compound  space group  system  theory  polarization-dependent absorption edge shift [eV]  α(589 nm) [per μm]  photovoltaic efficiency limit for an absorber thickness of 500 nm [%]  ε∞ (IPA)
MgHgSe2  Pmn21  gap: own, wavelength: 589, thickness: 500  r²SCAN with independent particles and HSEsol's gap  0.23  7.08  29.1  6.54